First-principles data

1. RuCp2 adsorbed on bare Ge(111), with adatoms and rest atoms (2×2), non-dissociative adsorption, θ = 0.60 nm⁻²: r²SCAN+rVV10 shortest bond from adsorbate Ru to surface Ge 2.98 Å, largest change in Ru-C bond length on adsorption 0.066 Å